Calculated properties

Crystal & Symmetry & System & Functional & Remark & Isotropic hf interaction constant a of ⁶⁹Ga [MHz] & ⁶⁹Ga anisotropic hyperfine parameter b (A∥ = a + 2b) [MHz] \\
\hline
wurtzite GaN & P63mc & Cd on Ga's site next to Si on Ga's site, charge +1, spin 1/2, about C1 symmetry, nucleus: Ga with 4 N at 1.93 to 1.95 Å, 1.95 Å from the atom with the most spin, the higher in isotropic coupling's size of 2 such & PBEsol on HSE06 geometries & the isotropic part lacks core polarization & -44.9 & 1.89 \\